r²SCAN+U gives SrLaAlVO6 (space group I-4) a net magnetic moment μ of 0.00 μ_B/atom.

SCAN predicts that Mg2Ti2Ru (space group I4/mmm) has a net magnetic moment μ of 0.00 μ_B/atom.

r2SCAN predicts that Ba4P2S (space group I-42d) has a net magnetic moment μ of 0.00 μ_B/atom.

r²SCAN+rVV10 predicts that LaAcO2S (space group P3m1) has a net magnetic moment μ of 0.00 μ_B/atom.

r2SCAN predicts that Ni13Pt11 intermetallic (space group P-3m1) has a net magnetic moment μ of 0.59 μ_B/atom.

r²SCAN+rVV10 gives Si4B2O11 (space group C2/m) a net magnetic moment μ of 0.00 μ_B/atom.

r2SCAN predicts that Mn4BSb2 (space group I4/mcm) has a net magnetic moment μ of 1.82 μ_B/atom.

r²SCAN+rVV10 gives GeAs2O7 (space group C2) a net magnetic moment μ of 0.00 μ_B/atom.

HSEsol gives Ag6In6SbTe5S5At (space group P1) a net magnetic moment μ of 0.00 μ_B/atom.

r2SCAN gives TiVB2C (space group R3m) a net magnetic moment μ of 0.00 μ_B/atom.

r²SCAN+rVV10 predicts that Er4SbAs3 (space group Pm-3m) (remark: 4f moments left out) has a net magnetic moment μ of 0.00 μ_B/atom.

r²SCAN+U+rVV10 predicts that the copper nickel oxide CuNiO2 (space group C2/m) has a net magnetic moment μ of 0.00 μ_B/atom.

r2SCAN gives the scandium gallium nitride Sc7GaN7 (space group Cmcm) a net magnetic moment μ of 0.00 μ_B/atom.

r²SCAN+rVV10 gives Sr8Pd intermetallic (space group Fm-3m) a net magnetic moment μ of 0.12 μ_B/atom.

r²SCAN+rVV10 gives Mg7Sc14Zr2Te28Se4 (space group Cmm2) a net magnetic moment μ of 0.00 μ_B/atom.

r²SCAN+rVV10 predicts that the lead bismuth telluride Pb13Bi10Te15 (space group R3m) has a net magnetic moment μ of 0.00 μ_B/atom.

r2SCAN predicts that Zn5Sn3P6Te2 (space group I-43m) has a net magnetic moment μ of 0.00 μ_B/atom.

r²SCAN+U gives the zinc manganese aluminum oxide ZnMn3Al8O16 (space group P-4m2) (remark: the magnetic order is undecided) a net magnetic moment μ of 0.18 μ_B/atom.

PBEsol predicts that cuprous selenide (space group P4_32_12) has a net magnetic moment μ of 0.00 μ_B/atom.

r2SCAN predicts that Ba2PdSi (space group P21/m) has a net magnetic moment μ of 0.00 μ_B/atom.

r2SCAN gives Y2O2Te (space group Pnma) a net magnetic moment μ of 0.00 μ_B/atom.

r2SCAN gives Mo3GaSi5 (space group Fdd2) a net magnetic moment μ of 0.00 μ_B/atom.

HSE06 gives NaSr2AsO4 (space group Pmn2_1) a net magnetic moment μ of 0.00 μ_B/atom.

r2SCAN gives Ni2CoO6 (space group Pnnm) a net magnetic moment μ of 0.11 μ_B/atom.

r2SCAN predicts that the scandium tungsten carbide Sc4W4C7 (space group R3m) has a net magnetic moment μ of 0.00 μ_B/atom.

r²SCAN+rVV10 predicts that the rhodium bismuth antimonide Rh2BiSb (space group Amm2) has a net magnetic moment μ of 0.00 μ_B/atom.

r2SCAN gives Sr4Cu(PO4)3 (space group I-42d) a net magnetic moment μ of 0.00 μ_B/atom.

r²SCAN+rVV10 gives rock-salt SnS (space group Fm-3m) a net magnetic moment μ of 0.00 μ_B/atom.

r²SCAN+rVV10 predicts that Na2Si2Se5 (space group Cmcm) has a net magnetic moment μ of 0.00 μ_B/atom.

HSE06 predicts that SrSO4 (space group P21/c) has a net magnetic moment μ of 0.00 μ_B/atom.

r2SCAN predicts that Mg2RhTe3 (space group P63/mmc) has a net magnetic moment μ of 0.17 μ_B/atom.

r²SCAN+rVV10 gives the magnesium cadmium oxide MgCd4O5 (space group I4/mmm) a net magnetic moment μ of 0.00 μ_B/atom.